Computed values

| formula | functional | remark | common logarithm of the compensating charge per cubic centimetre |
|---|---|---|---|
| magnesium-doped AlN with a dopant concentration of 10^16 cm⁻³, annealed at 800 °C after growth at 1100 °C, an anion share of 0.8 and a hydrogen partial pressure of 10^−1 bar | r2SCAN | hydrogen from H2 or its compound with the anion, whichever gives it the lower chemical potential; an upper limit | 12 |